{"formula": "amorphous Si3N4 surface with 4.3 NH2 nm⁻² and 4.3 NH nm⁻²", "case": "reaction [C2H3O2]* + MoF6 → F* + [C2H3O2]MoF5 at a full inhibitor layer of acetic acid (bound by AcOH + NH2* → C2H3O2* + NH3; 4.3 per nm²), slab cell with a surface area of 1.16 nm²", "xc": "r²SCAN+rVV10", "remark": "not checked against measurements; its edge-sharing tetrahedra may be unusually reactive; one patch of a glass that a learned potential made; the slab has a lower form", "reaction energy with the products still adsorbed, referenced to the separated reactants [eV]": -0.80, "reaction energy to the fully separated products, referenced to the separated reactants [eV]": -0.21}